Task: estimate the r2SCAN+SOC result for N_i^0 in LaPd6Cu6 (#12) (26-atom cell, from the pure elements) (remark: doubtful: it includes the strain energy of another functional's geometry).
Answer: E_f 1.32 eV

Q: What does r2SCAN give for the (001) face of Hf2CoN2 (#139) (5.8 Å film)?
A: The magnetic moment is 0.18 μB per atom.

Task: estimate the TM result for Se_I (site 4 of 5) in Cs2Hg3I8 (#1) (1 in 16).
Answer: net spin magnetic moment per cell 1 Bohr magnetons and maximum local spin moment 0.354 Bohr magnetons

Task: estimate the vdW-DF2 result for V_P^0 in Ba2Ca2PBiO (#107) (35-atom cell) (remark: doubtful).
Answer: net spin magnetic moment per cell 0.497 Bohr magnetons and maximum local spin moment 0.010 Bohr magnetons

Task: estimate the WC result for Pd_Pt in Pt2NiCu3 (#12) (1 in 12).
Answer: density of states N(E) averaged over approximately E_F ± 0.4 eV 0.725 states/eV per atom

Q: What does vdW-DF3-opt2 give for the (100) face of TiNbGe (#129) (10.8 Å film)?
A: The calculated band gap E_g is 0.00 eV.

Task: estimate the HSE06 result for the (001) face of thenardite-type Cd2SiO4 (11.8 Å film).
Answer: E_vac − E_CBM 4.78 eV

Q: What does r2SCAN give for CaIr2Zn4 (#139)?
A: The density of states N(E) averaged over approximately E_F ± 0.4 eV is 0.511 states/eV per atom.

Task: estimate the PBEsol result for ErAu4 (#87).
Answer: calculated band gap E_g 0.00 eV

Task: estimate the HSE06 result for the (100) face of GaAl4P2As3 (#119) (5.9 Å film).
Answer: ionization potential (IP) 5.87 eV

Task: estimate the BLYP result for the (110) surface of IrGaGe2 (Cmcm) (10.7 Å film).
Answer: workfunction 3.90 eV

Task: estimate the PBEsol result for the (100) face of K2HOBr (#11) (19.0 Å film).
Answer: E_surf 0.19 J/m^2

Task: estimate the MACE-MPA-0 (machine-learned potential) result for Mn7CrCo (#42) (remark: doubtful: the cell and its end members may not have kept one structure).
Answer: enthalpy of mixing ΔH_mix from the I4/mmm end members Mn8Co and Cr8Co 29.46 meV per atom

Q: What does HSE06 give for a (010)-oriented slab of Co5NiGa6 (about 12 Å thick ({110} on the underlying cubic axes))?
A: The magnetic moment is 0.62 μB per atom.

Q: What does PET-OMat-S (machine-learned potential) give for the (10-10) face of CoNi3 (#166) (5.6 Å film)?
A: The E_surf is 2.43 J/m^2.

Task: estimate the PBEsol result for a neutral Al-on-Hf antisite in Hf3Au2CuAl3 (P31m) (27-atom cell).
Answer: density of states N(E) averaged over approximately E_F ± 0.4 eV 0.460 states/eV per atom

Task: estimate the HSEsol result for Fe_Mn in a sheet of MnS2 (8.33% Fe) (remark: doubtful: the k-mesh, or the interpolation on it, may be too coarse).
Answer: E_vac − E_CBM 5.73 eV

Task: estimate the PBEsol result for the (100) face of ErV2Ga4 (#139) (9.8 Å film).
Answer: average distance from each atom to its closest neighbor 2.603 Å, film thickness (nucleus to nucleus) 9.112 Å and minimum distance between any two atoms 2.401 Å

Q: What does r2SCAN give for the (100) surface of La2Ni4P3 (I-4m2) (5.9 Å film)?
A: The density of states N(E) averaged over approximately E_F ± 0.2 eV is 0.675 states/eV per atom.

Task: estimate the r2SCAN result for S_O in K2H6PbO6 (#148) (1 in 24).
Answer: calculated electronic gap between occupied and empty levels 1.814 eV

Q: What does TPSS give for SrCO3 (P21/m) (remark: doubtful)?
A: The average electron effective mass is 1.22 m0.

Q: What does HISS give for the (10-10) surface of CsMgBr3 (P63/mmc) (19.6 Å film)?
A: The E_vac − E_CBM is 1.11 eV.

Task: estimate the PBEsol result for CsRbAu2SSe (Pm) (remark: doubtful: it relaxed to a cell whose proportions differ from the given one's by over 8%).
Answer: volume per atom 36.2 Å³ per atom

Task: estimate the LDA result for Cs_i^0 in Cs2HgI4 (#4) (28-atom cell, from the pure elements) (remark: doubtful: it includes the strain energy of another functional's geometry).
Answer: E_f -1.19 eV